At the r2SCAN+rVV10 level, La₂Si₂I in No. 74 shows a free-carrier plasma frequency of 2.62 eV, an rms band velocity at the Fermi level of 5.02 ×10⁵ m/s, an interconnect figure of merit ρλ of 39.3 ×10⁻¹⁶ Ω m², a minimum plasma frequency of 1.14 eV, a plasma frequency along the direction where it is highest of 3.65 eV and a product of bulk resistivity and mean free path (ρ_0λ) along the optimal axis of 21.7 ×10⁻¹⁶ Ω m².